Calculated properties

Calculations on monoclinic BaAs<sub>3</sub> (No. 12) ((001) in-plane biaxial strain of +1.6%) with DFT-r2SCAN yield a volume of 28.6 Å³/atom. With DFT-HSE06, we obtain for TaSnSe2 (P-6m2) a volume of 23.3 Å³/atom. Calculations on monoclinic ordered SnSe<sub>0.25</sub>S<sub>0.75</sub> (No. 8) with r2SCAN+rVV10 yield a volume of 25.0 Å³/atom. Calculations on trigonal Sn<sub>6</sub>STe<sub>5</sub> (No. 164) ((10-10) in-plane biaxial strain of -1.5%) with PET-OMat-S (machine-learned potential) yield a volume of 31.0 Å³/atom. Calculations on InAlGa2As2Sb2 (Pm) with PET-OMAD-S (machine-learned potential) yield a volume of 27.0 Å³/atom. With vdW-DF, we obtain for tetragonal WGe<sub>2</sub> (No. 139) ((001) in-plane biaxial strain of +2%) a volume of 16.9 Å³/atom. Calculations on monoclinic PdPtSe<sub>4</sub> (No. 14) ((001) in-plane biaxial strain of +3%) with optB88-vdW yield a volume of 22.3 Å³/atom. With DFT-PBEsol, we obtain for rhombohedral ScCsS<sub>2</sub> (No. 166) a volume of 24.9 Å³/atom. With DFT-PBEsol, we obtain for cubic PtRuZrSc (No. 216) ((001) in-plane biaxial strain of -1%) a volume of 17.1 Å³/atom. Calculations on monoclinic Mg<sub>6</sub>SSe<sub>2</sub>Te<sub>3</sub> (No. 6) with DFT-PBEsol yield a volume of 28.8 Å³/atom. With HSE12s, we obtain for Zn5S3SeTe (R3m) a volume of 22.3 Å³/atom. With DFT-PBEsol, we obtain for tetragonal Cr<sub>2</sub>SrC<sub>2</sub> (No. 139) ((001) in-plane biaxial strain of +0.5%) a volume of 13.9 Å³/atom. Calculations on TiNiCuAl (P63mc) with DFT-PBEsol yield a volume of 13.3 Å³/atom. Calculations on GeSiC2 (R3m) (at 15 GPa) with r2SCAN+rVV10 yield a volume of 10.9 Å³/atom. With DFT-HSE06, we obtain for orthorhombic TiMgCu<sub>2</sub>S<sub>2</sub>Se<sub>2</sub> (No. 42) a volume of 21.4 Å³/atom. With rev-vdW-DF2, we obtain for orthorhombic RuPdCaSiGe (No. 20) a volume of 17.8 Å³/atom. With PET-MAD-S 1.6 (machine-learned potential), we obtain for orthorhombic Mo<sub>2</sub>SiC (No. 44) a volume of 12.0 Å³/atom. Calculations on tetragonal In<sub>4</sub>RbI<sub>5</sub> (No. 87) with SevenNet-l3i5 (machine-learned potential) yield a volume of 45.1 Å³/atom. Calculations on tetragonal Mg<sub>5</sub>AgLa (No. 123) with DFT-PBEsol yield a volume of 24.9 Å³/atom. Calculations on tetragonal CdAg<sub>2</sub>GeTe<sub>4</sub> (No. 121) with DFT-PBEsol yield a volume of 31.2 Å³/atom. With HISS, we obtain for CdScSe2 (R-3m) a volume of 23.1 Å³/atom. With mBEEF, we obtain for trigonal Al<sub>2</sub>CaC<sub>2</sub> (No. 164) ((0001) in-plane biaxial strain of -2.4%) a volume of 12.5 Å³/atom. With SOGGA, we obtain for ZnHg2Te3 (I-4m2) a volume of 31.8 Å³/atom. With DFT-HSE06, we obtain for monoclinic ordered Ta<sub>5</sub>Mo<sub>0.5</sub>W<sub>0.5</sub> (No. 12) ((001) in-plane biaxial strain of -1.5%) a volume of 17.4 Å³/atom. With DFT-PBEsol, we obtain for CaScZn4 (Pmmm) (+2% biaxial strain in the (001) plane) a volume of 18.8 Å³/atom. Calculations on rhombohedral Hf<sub>3</sub>Te<sub>5</sub>Se (No. 146) with optB88-vdW yield a volume of 30.9 Å³/atom. Calculations on trigonal Si<sub>11</sub>C (No. 156) with r2SCAN+SOC yield a volume of 18.5 Å³/atom. With SOGGA, we obtain for orthorhombic Ti<sub>3</sub>SnC<sub>2</sub>Ge<sub>2</sub> (No. 25) a volume of 17.7 Å³/atom. Calculations on tetragonal AlIn<sub>2</sub>N<sub>3</sub> (No. 119) ((001) in-plane biaxial strain of +1.5%) with PET-OMat-S (machine-learned potential) yield a volume of 14.2 Å³/atom. With DFT (LDA), we obtain for orthorhombic InGa<sub>3</sub>P<sub>2</sub>Bi<sub>2</sub> (No. 38) a volume of 26.2 Å³/atom. With HSEsol, we obtain for orthorhombic AgCdLa<sub>4</sub>Mg<sub>6</sub> (No. 42) a volume of 26.8 Å³/atom. Calculations on hexagonal CuLuGe (No. 186) with DFT-HSE06 yield a volume of 18.1 Å³/atom.